DFT results

adsorbed H2O on fluorinated bixbyite-phase In2O3(111) with a bridging F density of 3.4 nm⁻², molecular adsorbate, areal density 0.56 nm⁻² by RPBE-D3//r2SCAN+rVV10 (remark: not checked against measurements) => adsorption energy, negative when adsorption is favourable -0.88 eV
non-resonant production of the Y⁺/O⁻ ion pair by electron impact on gaseous YO by CCSD(T)//ωB97X-D3(BJ) (remark: not checked against measurements; a ground state's spin is unsure) => minimum energy thermochemically required for the reaction at 0 K 11.87 eV
gaseous TiF(OH)⁻, doublet, anion of: fluoro(hydroxo)titanium by ωB97M-V//ωB97X-D3(BJ) => electronic spin-state splitting E_quartet − E_doublet 0.48 eV
Cu2O(100) model of the Cu native oxide, with 5.6 bridging OH sites per nm², HfCl4 adsorbed on a full inhibitor layer of butylphosphonic acid (bound by BuPO3H2 + OH* → PC4H10O3* + H2O; 5.6 per nm²), less one molecule per cell,, 1.43 nm² of surface per supercell by r2SCAN+rVV10 (remark: the adsorbed precursor has a lower state, perhaps behind a barrier; the reference layer relaxed to a lower form) => minimum Cl(molecule)–H(inhibitor) distance 2.82 Å, z(Hf, precursor) − z(top heavy atom, undisturbed layer) 0.9 Å, net charge of the adsorbed molecule by Bader charge analysis 0.01 e
a free-standing (101) film of 8 cation layers cut from polar orthorhombic (Pca21) ZrO2, polar axis c, with 3 H2O taken up on each face and 1 × (H⁺ taken off on the positive face and H⁺ added on the negative face) per 37 Å² cell by r2SCAN+rVV10 (remark: not checked against measurements) => ⟨q_Bader⟩ of cations in cation layer 7 (numbered from the surface that P points to) 2.69 e, ⟨q_Bader⟩ of cations in cation layer 8 (numbered from the surface that P points to) 2.68 e
NO/Si(100) adsorption system, bare p(2×2) substrate with buckled dimers, molecular adsorbate, areal density 0.85 nm⁻² by ωB97M-V//r2SCAN+rVV10 (remark: the same calculation in r2SCAN+rVV10 missed its lab check) => adsorption energy, negative when adsorption is favourable -2.14 eV
Heusler YAu2In (Fm-3m), r2SCAN structure by r2SCAN with spin–orbit coupling + Boltzmann transport with a constant mean free path (remark: the same calculation in r2SCAN missed its lab check; the mean Hall coefficient's sign depends on the scattering that is assumed) => ordinary Hall coefficient for ωcτ ≪ 1 at 295 K (RH < 0 for electrons) -0.516 ×10⁻¹⁰ m³/C
amorphous In-Ga-Zn oxide (In:Ga:Zn = 2:1:2), In atom (with a share of the trapped electrons; neighbours O at 2.12, 2.13, 2.16 and 2.26 Å; nearest metal Zn at 3.07 Å; 1.88 Å from the defect) at an O vacancy (charge 0; the missing O was bonded to 3 In; nearest metals In at 1.8 Å, In at 1.9 Å, In at 2.5 Å, In at 3.2 Å and Zn at 3.5 Å) by LAK on r2SCAN geometries (remark: such values missed their lab check, which had only other elements; a learned potential made the glass) => quadrupole coupling constant C_Q of ¹¹⁵In -61 MHz, EFG asymmetry parameter η 0.73
all-(111) fcc Rh/rock-salt TiN/fcc Rh junction with 15 atomic planes of N-terminated TiN, layers given from bottom to top, coincidence supercell of 9:7:9 surface cells, strain ≤ 1.2%, close-packed directions rotated by 19° then 19° from one crystal to the next, leads in twin orientation by r²SCAN (remark: an idealized interface) => interface spacing between TiN and the top Rh 1.88 Å, closest N-Rh approach between the TiN and the upper Rh 1.99 Å, closest Ti-Rh approach between the TiN and the upper Rh 2.91 Å
gas-phase ligand exchange between GeCl4 and SiH2I2 to form GeCl3I and SiH2ClI by ωB97X-D3(BJ) => ΔSr(T = 298 K, P = 1 bar) 17.5 J/(mol K), ZPE contribution to the enthalpy of reaction 0.4 kJ mol⁻¹
a-In-Ga-O (cation ratio In:Ga = 2:1), In atom (bonded to 6 O at 2.14 to 2.44 Å), quenched structure 2, no defects by LAK on r2SCAN geometries (remark: such values missed their lab check, which had only other elements; a learned potential made the glass; the sign means little, as η is near 1) => quadrupole coupling constant C_Q of ¹¹⁵In 200 MHz
an extra In atom in amorphous Si4O5N2, Fermi level at mid-gap by HSE06 on r2SCAN geometries (remark: not checked against measurements; a learned potential made the glass) => equilibrium charge state 1 e
gas-phase dissociation AuMe2(PMe3)⁻ (in loosely held pieces) → AuMe(PMe3) + CH3⁻ by ωB97M-V//ωB97X-D3(BJ) (remark: not checked against measurements) => dissociation energy at 0 K 2.18 eV
Ca1 Pd5 (P6/mmm) by RPBE (remark: not checked against measurements) => a-axis ρ₀λ figure of merit in the constant-mean-free-path approximation 12.7 ×10⁻¹⁶ Ω m², ρ₀λ product along c (constant mean free path approximation) 6.97 ×10⁻¹⁶ Ω m², product of bulk resistivity and electron mean free path, averaged over current directions, with constant mean free path 9.96 ×10⁻¹⁶ Ω m²
amorphous Al2O3 bearing 7.2 OH groups per square nanometer, Hf atom (bonded to 4 Br, and to 3 O of the surface) of intact adsorbed HfBr4, surface coverage 0.90 nm⁻² by HSE06 ΔSCF on r2SCAN+rVV10 geometries (remark: not checked against measurements; one small patch, and a learned potential made the glass; the surface is metastable, as it has a lower form; a bond of the surface opens; less sure for a transition metal in a compound) => XPS chemical shift of Hf 4f7/2 vs. Hf bonded to 4 Br in HfBr4(g) -1.75 eV
a Si vacancy near the interface of SiO2 on the polar faces of 4H-SiC, 6.4 Å into the 4H-SiC from interface 2, the C face, (000-1), of 4H-SiC against SiO2, at a site bonded to 4 C by HSE (remark: one site in one model; this method missed its lab check) => -2/-3 CTL referenced to the VBM of amorphous SiO2 5.16 eV, energy from the -2/-3 transition level up to the amorphous SiO2 CBM 2.32 eV
amorphous SiBCN (hydrogen content 8 at.%, cell composition Si28B24N54C8H10), reaction B-N + H2O → B-OH + H-N of one molecule with one B-N bond, B bonded to 2 N and 1 C is attacked and N bonded to 1 B and 2 Si leaves, its back bonds at 109° and 114° to the one 1.46 Å bond chosen for a low TS by PBE0-D3(BJ) on r2SCAN+rVV10 geometries (remark: barely checked against measurements; the glass is a bond-switching model; this glass's gap and easiest reactions may be those of defects; probably about 0.2 eV too low, to judge by coupled cluster on molecules; the attacked bond doesn't fully break) => relative TS energy ΔETS (w.r.t. the gas-phase reactant and guest-free glass) 0.11 eV, Ea (from the molecule's lowest state next to the bond) 0.81 eV
sinoite (disilicon dinitride oxide), Sn on the Si site (Sn_Si), total magnetic moment 1 μB for q = -1 and 0 μB for q = -2 by r²SCAN (remark: one charge is never the lowest (negative U); one vibration describes it poorly; such barriers missed their lab check, and real ones can be far lower) => ΔEb for electron capture, q = -1 (classical, from potential energy curves along the configuration coordinate) 0.00 eV, Marcus barrier for electron capture in charge state -1 0.00 eV, classical activation energy for hole capture at charge -2, from the CC diagram 1.95 eV, hole capture barrier from Marcus theory (initial charge state -2) 0.50 eV
Si-doped antipolar orthorhombic Pbca Hf0.5Zr0.5O2 with 6.25% of the cation sites occupied by Si, in-plane lattice fixed to the polar phase's (001) plane at -3% biaxial strain, most stable orientation of this phase, one Hf15Zr15Si2O64 special quasirandom structure by r2SCAN+rVV10 (remark: not checked against measurements) => computed electronic band gap (counting any defect levels) 4.14 eV
gas-phase reaction YI3 + H2O → YI2(OH) + HI by PBE0-D3(BJ) (remark: not checked against measurements) => enthalpy change of the reaction at 298 K 30.4 kJ mol⁻¹, reaction entropy change at 298 K, 1 bar 13 J/(mol K)
TiSi (titanium monosilicide) (Pnma), N bound to the Ti vacancy by r2SCAN+rVV10 on rescaled r2SCAN geometries (remark: not checked against measurements) => log10 of the vacancy-to-host-atom ratio at which half of the nitrogen is trapped at 100 °C -9.6, log10 of the vacancy-to-host-atom ratio at which half of the nitrogen is trapped at 400 °C -5.3, log10 of the vacancy-to-host-atom ratio at which half of the nitrogen is trapped at 800 °C -3.4
B3 Cr5 (I4/mcm), r2SCAN-relaxed structure by HSE => a-axis ρ₀λ figure of merit in the constant-mean-free-path approximation 9.99 ×10⁻¹⁶ Ω m², ρ₀λ product along c (constant mean free path approximation) 8.12 ×10⁻¹⁶ Ω m², ρλ product (constant mean free path, from the direction-averaged conductivity) 9.27 ×10⁻¹⁶ Ω m²
polar orthorhombic (Pca21) Hf0.5Zr0.5O2 with Y on 6.25% of the cation sites and F on 3.12% of the anion sites, stress-free, one quasi-random Hf15Zr15Y2O62F2 cell, uniform polarization reversal through the tetragonal structure by r2SCAN+rVV10 => volume per cation at the transition state 33.93 Å^3, computed electronic band gap (at the transition state) 4.81 eV
H2O adsorbed on amorphous SiO2 with 2.1 OSiMe3 and 2.1 OH per nm², molecular adsorbate, areal density 0.69 nm⁻² by rev-vdW-DF2//r2SCAN+rVV10 (remark: not checked against measurements; distant slab atoms move, so it may depend on the cell's size; one small patch, and a learned potential made the glass; the surface is metastable, as it has a lower form) => adsorption energy, negative when adsorption is favourable -0.54 eV